* Cs2LaNdSe4 (P2/m): the study of doping limits (r2SCAN+rVV10, against HSE06's band edges) p-type Fermi level limit above Ev -0.14 eV, n-type doping limit below the CBM -0.80 eV, larger of the n-type and p-type doping limits -0.14 eV
* MgIn2Se4 (I-4): the study of doping limits (r2SCAN, against HSE06's band edges) p-type Fermi level limit above Ev 1.15 eV, n-type doping limit below the CBM -0.03 eV, lower of the n-type and p-type doping limits -0.03 eV
* TaO2F (P3_121, #152): the study of doping limits (r2SCAN, against HSE06's band edges) p-type Fermi level limit above Ev 2.07 eV, n-type doping limit below the CBM -0.43 eV
* LiInSiTeSe3 (P1, #1): the study of doping limits (r2SCAN+rVV10, against HSE06's band edges) p-type Fermi level limit above Ev 0.88 eV, n-type doping limit below the CBM 1.27 eV, lower of the n-type and p-type doping limits 0.88 eV
* Li2HgS2 (C2/m): the study of doping limits (r2SCAN+rVV10, against HSE06's band edges) p-type Fermi level limit above Ev 0.74 eV, n-type doping limit below the CBM 0.91 eV, lower of the n-type and p-type doping limits 0.74 eV
* ullmannite-type IrSbS: the study of doping limits (r2SCAN+rVV10, against HSE06's band edges) p-type Fermi level limit above Ev -0.44 eV, n-type doping limit below the CBM -0.30 eV
* SiC (P4_2/mnm, #136): the study of doping limits (r2SCAN, against HSE06's band edges) p-type Fermi level limit above Ev -0.71 eV, n-type doping limit below the CBM -1.12 eV
* In3AlO6 (R3, #146): the study of doping limits (r2SCAN, against HSE06's band edges) p-type Fermi level limit above Ev 1.15 eV, n-type doping limit below the CBM -1.10 eV
* KBaWN3 (Cmce): the study of doping limits (r2SCAN, against HSE06's band edges) p-type Fermi level limit above Ev 1.43 eV, n-type doping limit below the CBM -0.29 eV, lower of the n-type and p-type doping limits -0.29 eV
* Li3NbS4 (I-43m, #217): the study of doping limits (r2SCAN+rVV10, against HSE06's band edges) p-type Fermi level limit above Ev 0.61 eV, n-type doping limit below the CBM 0.29 eV, lower of the n-type and p-type doping limits 0.29 eV
* CsNdTeSe (R3m): the study of doping limits (r2SCAN, against HSE06's band edges) p-type Fermi level limit above Ev -0.33 eV, n-type doping limit below the CBM -0.68 eV
* B3AsP2 (P3m1, #156): the study of doping limits (r2SCAN+rVV10, against HSE06's band edges) p-type Fermi level limit above Ev -1.41 eV, n-type doping limit below the CBM -0.04 eV